formula, system, functional, remark, result
a-HfO2 slab with 6.7 surface OH per nm², "reaction [C6H6N]* + ZnEt2 → Et* + [C6H6N]ZnEt (ZnEt2 = diethylzinc) at a full inhibitor layer of aniline (bound by aniline + OH* → C6H6N* + H2O; 4.2 per nm²), less one molecule per cell,, A = 1.19 nm², P = 10 Pa", transition-state theory on r2SCAN+rVV10, not checked against measurements; no saddle was found; one patch of a glass that a learned potential made; the products lie above the transition state; with estimated vibrations, "log10 of the site-normalized net reaction rate in s⁻¹ at 150 °C, with competing channels neglected -10.4; log10 of the site-normalized net reaction rate in s⁻¹ at 250 °C, with competing channels neglected -7.7; log10 of the site-normalized net reaction rate in s⁻¹ at 350 °C, with competing channels neglected -5.8"
bare (110) face of tungsten, "H2O adsorbed on a full inhibitor layer of methanethiol (bound by MeSH → CH3S* + ½ H2; 8.1 per nm²), A = 1.48 nm², P = 10 Pa", transition-state theory on r2SCAN+rVV10, this method missed its lab check on layers' densities and losses, "log10 of the fractional coverage of physisorbed or chemisorbed intact molecules in equilibrium with the gas at 250 °C, not counting reactions -8.2"
amorphous Al2O3 with 7.2 F per nm², "reaction HfCl4 → HfCl3* + Cl*, 1.11 nm² cell, gas at 10 Pa", transition-state theory on rev-vdW-DF2//r2SCAN+rVV10, this method missed its lab check on sticking probabilities; an unconfirmed saddle; includes a rearrangement of the surface; one patch of a glass that a learned potential made; the slab has a lower form; with estimated vibrations, "activation energy of the reaction from the adsorbed state, from the local Arrhenius slope at 250 °C 0.19 eV; log10 of the rate constant from the adsorbed state in s⁻¹ at 250 °C 11.6"
bare TiN(100) slab, "reaction MoO2Cl2 → MoO2Cl* + Cl* at a full inhibitor layer of isopropanol (bound by iPrOH → C3H7O* + ½ H2; 5.0 per nm²), 1.78 nm² supercell", rev-vdW-DF2//r2SCAN+rVV10, not checked against measurements; the top may be a constrained point on the way into the layer, "E_TS relative to the separated reactants 0.26 eV; change in transition-state energy on inhibition, inhibited minus uninhibited, most favourable site on each surface 3.52 eV"